monoclinic Tl2Sn3Cl8 (C2/m)
functional: r2SCAN+rVV10
Tl 6s PDOS per atom integrated over occupied states: 2.0
Tl 6s-band center vs. VBM (occupied states): -3.76 eV
Tl 6p PDOS per atom integrated over occupied states: 0.7
Sn 5s PDOS per atom integrated over occupied states: 1.9
Sn 5s-band center vs. VBM (occupied states): -4.73 eV
Sn 5p PDOS per atom integrated over occupied states: 1.4

orthorhombic La4Au2O9 (Pbcn)
functional: r²SCAN
O 2p PDOS per atom integrated over occupied states: 4.8
O 2p-band center vs. VBM (occupied states): -1.99 eV

trigonal Y2NiGa3 (P3m1)
functional: r²SCAN
Ga 4p PDOS per atom integrated over occupied states: 2.3
centre of gravity of the occupied Ga 4p states with respect to the Fermi energy: -2.53 eV

tetragonal YMg3Pt12 (P4/mmm)
functional: r²SCAN
Y 4d PDOS per atom integrated over occupied states: 2.3
centre of gravity of the occupied Y 4d states with respect to the Fermi energy: -3.43 eV
Pt 5d PDOS per atom integrated over occupied states: 9.0
centre of gravity of the occupied Pt 5d states with respect to the Fermi energy: -3.24 eV

alpha-VO(TeO3)
functional: r2SCAN+U
V 3d PDOS per atom integrated over occupied states: 3.0
V 3d-band center vs. VBM (occupied states): -3.62 eV
Te 5s PDOS per atom integrated over occupied states: 1.4
Te 5s-band center vs. VBM (occupied states): -9.01 eV
Te 5p PDOS per atom integrated over occupied states: 1.8
Te 5p-band center vs. VBM (occupied states): -5.53 eV

orthorhombic Tl2Pu2Br7 (Cmmm)
functional: r2SCAN+U
Tl 6s PDOS per atom integrated over occupied states: 1.9
centre of gravity of the occupied Tl 6s states with respect to the Fermi energy: -6.20 eV
Tl 6p PDOS per atom integrated over occupied states: 0.7
Pu 6d PDOS per atom integrated over occupied states: 1.5
Pu 5f PDOS per atom integrated over occupied states: 5.6
centre of gravity of the occupied Pu 5f states with respect to the Fermi energy: -1.38 eV

Ti5Sn3N (P63/mcm)
functional: r²SCAN
Ti 3d PDOS per atom integrated over occupied states: 2.9
centre of gravity of the occupied Ti 3d states with respect to the Fermi energy: -1.80 eV
Sn 5s PDOS per atom integrated over occupied states: 1.4
centre of gravity of the occupied Sn 5s states with respect to the Fermi energy: -8.12 eV
Sn 5p PDOS per atom integrated over occupied states: 3.1
centre of gravity of the occupied Sn 5p states with respect to the Fermi energy: -3.06 eV

tetragonal ordered Mg0.75Cd0.125Zn0.125O (P4/mmm)
functional: r²SCAN
Cd 4d PDOS per atom integrated over occupied states: 9.9
Cd 4d-band center vs. VBM (occupied states): -7.42 eV
Zn 3d PDOS per atom integrated over occupied states: 9.9
Zn 3d-band center vs. VBM (occupied states): -5.98 eV
O 2p PDOS per atom integrated over occupied states: 5.5
O 2p-band center vs. VBM (occupied states): -3.56 eV

monoclinic Y2Co3Si5 (C2/c)
functional: r²SCAN
Y 4d PDOS per atom integrated over occupied states: 2.4
centre of gravity of the occupied Y 4d states with respect to the Fermi energy: -3.17 eV
Co 3d PDOS per atom integrated over occupied states: 8.0
centre of gravity of the occupied Co 3d states with respect to the Fermi energy: -2.05 eV
Si 3p PDOS per atom integrated over occupied states: 2.8
centre of gravity of the occupied Si 3p states with respect to the Fermi energy: -4.01 eV

SrPb2PuO6 (C2/m)
functional: r2SCAN+U
Pb 6s PDOS per atom integrated over occupied states: 1.7
Pb 6s-band center vs. VBM (occupied states): -5.60 eV
Pb 6p PDOS per atom integrated over occupied states: 1.0
Pb 6p-band center vs. VBM (occupied states): -2.42 eV
Pu 6d PDOS per atom integrated over occupied states: 1.6
Pu 6d-band center vs. VBM (occupied states): -3.90 eV

triclinic KFeH4P4O14 (P-1)
functional: r2SCAN+U+rVV10
P 3p PDOS per atom integrated over occupied states: 1.1
P 3p-band center vs. VBM (occupied states): -5.45 eV
O 2p PDOS per atom integrated over occupied states: 5.0
O 2p-band center vs. VBM (occupied states): -2.90 eV

trigonal LiGaP2Se6 (P-31c)
functional: r2SCAN+rVV10
Ga 4s PDOS per atom integrated over occupied states: 1.1
Ga 4s-band center vs. VBM (occupied states): -6.64 eV
Ga 4p PDOS per atom integrated over occupied states: 1.8
P 3p PDOS per atom integrated over occupied states: 3.0
Se 4p PDOS per atom integrated over occupied states: 4.4
Se 4p-band center vs. VBM (occupied states): -2.32 eV